When HfAuZn2 (No. 225) is calculated with vdW-DF-cx, the volume is 16 Å³ per atom.
When Ge2P2Te5 (No. 164) is calculated with PBEsol (remark: doubtful: the gap is so narrow that the bands may be inverted), the electron band mass is 0.05 m_0.
When BaAgAuSe2 (No. 67) is calculated with r²SCAN, the volume is 26 Å³ per atom.
When RbCsAg3AuSb2 (No. 8) is calculated with HISS+SOC, the calculated E_gap is 1.5 eV.
When chlorine azide (No. 36) is calculated with HSE06+D3(BJ), the calculated E_gap is 3.8 eV.
When GeTiO4 (No. 65) is calculated with DD-PBE0, the calculated minimum direct band gap is 2.800 eV.
When ScZnGaAl (Pmmm) is calculated with PBEsol, the transverse wave speed c_T in a polycrystalline solid is 3.612 km/s and the θ_D from elastic constants is 468.5 K.
When HfZrMoRh (P4mm) (at 3 GPa) is calculated with PET-OMat-S (machine-learned potential) (remark: without LO-TO splitting), the highest Γ-point phonon frequency is 211 cm^-1.
When Cd2Hg2SeTe3 (No. 156) is calculated with Stillinger-Weber (force field), the arithmetic mean of the Voigt and Reuss shear moduli is 18.05 GPa, the Young's modulus (Voigt–Reuss–Hill average) is 47.69 GPa, the C11 is 70.41 GPa, the C12 is 33.69 GPa, the C13 is 29.85 GPa and the C33 is 72.48 GPa.
We ran AM05 on rock salt aluminum nitride (biaxially strained by -2.4% in the (001) plane) and found that its energy relative to the unstrained structure is 16.67 meV per atom and its mean in-plane normal stress in the tension-positive convention is -14.06 GPa.
We ran HSEsol on Pt5Sn (No. 189) and found that its volume is 15 Å³ per atom.
When CoPt7Ge2 (No. 8) is calculated with SevenNet-0 (machine-learned potential), the lowest zone-center optical phonon frequency (negative if imaginary) is 21.04 cm^-1.
We ran LDA on MgIn3 (No. 69) and found that its volume is 23 Å³ per atom.
We ran r²SCAN on Ti3Pt3Ge2C (I-4m2) (remark: without LO-TO splitting) and found that its highest Γ-point phonon frequency is 332 cm^-1.
We ran r²SCAN on Si5C (P3m1) and found that its DOS near E_F (about ±0.2 eV) is 0.068 states/eV per atom.
We ran r²SCAN on magnesium molybdate (No. 63) and found that its a is 5.739 Å, its lattice constant b is 8.615 Å, its lattice parameter c is 6.350 Å, its crystal density is 3.898 g/cc and its mean nearest-neighbour (NN) spacing is 1.811 Å.
We ran r²SCAN on Ti2Ni (No. 139) (biaxially strained by -1.2% in the (001) plane) and found that its lowest zone-center optical phonon frequency (negative if imaginary) is 178.9 cm^-1.
We ran optB88-vdW on RhCu2Al (P4mm) and found that its DOS near E_F (about ±0.2 eV) is 0.386 states/eV per atom and its mean Fermi speed is 4.957 10⁵ m/s.
When TiSiC2 (No. 115) (+0.8% [100] uniaxial strain) is calculated with r²SCAN, the lattice parameter c is 4.603 Å, the crystal density is 3.516 g/cc, the mean nearest-neighbour (NN) spacing is 1.943 Å, the shortest C–neighbor distance in the first coordination shell is 1.912 Å, the distance from C to its farthest first-shell neighbor is 2.033 Å and the average strain perpendicular to the loading direction is -0.178 %.
We ran LDA on Cu2Al2SeS3 (C2) and found that its volume is 18 Å³ per atom.
When MgMn3SeSTe2 (No. 6) is calculated with MACE-MPA-0 (machine-learned potential) (remark: not the ground state), the volume is 29 Å³ per atom.
When CuSnBi (No. 186) is calculated with HSE06, the bulk modulus B is 42 GPa.
We ran HISS on Ag4SrP2 (R-3m) and found that its lowest zone-center optical phonon frequency (negative if imaginary) is 44.99 cm^-1.
We ran PBEsol on D019 MoCo3 and found that its DOS near E_F (about ±0.2 eV) is 0.824 states/eV per atom, its spin polarization P close to the Fermi level is -1.16 % and its largest on-site spin moment is 0.311 Bohr magnetons.
When CaSnS2 (No. 123) is calculated with HSEsol, the volume is 23 Å³ per atom.
We ran LDA on K3Ag2AuCl6 (No. 12) and found that its calculated minimum direct band gap is 3.398 eV.
We ran r²SCAN on Ta3Sn (No. 223) (under biaxial strain of -3.6% in the (001) plane, other dimensions fixed) and found that its mean nearest-neighbour (NN) spacing is 2.631 Å, its shortest Sn–neighbor distance in the first coordination shell is 2.863 Å and its distance from Sn to its farthest first-shell neighbor is 2.929 Å.
We ran r²SCAN on Sr4CdCuP2As2 (No. 6) and found that its crystal density is 4.331 g/cc, its mean nearest-neighbour (NN) spacing is 2.634 Å, its a is 7.656 Å, its lattice constant b is 4.230 Å, its lattice parameter c is 9.373 Å and its β angle of the conventional unit cell is 111.2 °.
When Ca2P2O7 (C2/m) is calculated with optB88-vdW, the electron band mass is 0.50 m_0.
We ran PBEsol on KAgO2 (No. 63) and found that its volume is 19 Å³ per atom.
We ran PBEsol on SrSc2HfO6 (No. 164) and found that its long-wavelength index of refraction (isotropic average) is 2.084 and its optical birefringence (extraordinary minus ordinary) is 0.087.
When TaTiSi2 (No. 31) is calculated with r²SCAN, the room-temperature resistivity is 30 micro-ohm cm.